Compound & Space group & Case & Functional & Remark & Result \\
\hline
IrZn2Ge & P63/mmc & (0001) surface, 12.3 Å film & WC & - & density of states within about 0.2 eV of the Fermi level 0.216 states/eV per atom \\
trigonal HfS$_6$TiZr & No. 156 & nitrogen incorporated on the sulfur sublattice (N$_{S}$) (site 1 of 6), 1 in 24 & r2SCAN+D3(BJ) & doubtful & net spin moment of the cell 0.333 μB; largest spin moment on one atom 0.050 μB \\